We ran SevenNet-l3i5 (machine-learned potential) on tetragonal aluminum niobate in #115 and found that its lowest optical phonon at the zone centre (negative if imaginary) is -58.48 cm⁻¹.
We ran MACE-MPA-0 (machine-learned potential) on rhombohedral ScZnAlO4 (scandium zinc aluminum oxide) in #160 ((0001)-plane biaxial strain: -3%) and found that its lowest optical phonon at the zone centre (negative if imaginary) is 105.2 cm⁻¹.
We ran GFN1-xTB (tight binding) on SiGe2C in P-4m2 (+0.5% uniaxial strain along [100]) and found that its lowest optical phonon at the zone centre (negative if imaginary) is 84.18 cm⁻¹.
When trigonal intermetallic MoCo8Ni in #156 is calculated with PET-OMat-S (machine-learned potential), the lowest optical phonon at the zone centre (negative if imaginary) is 46.63 cm⁻¹.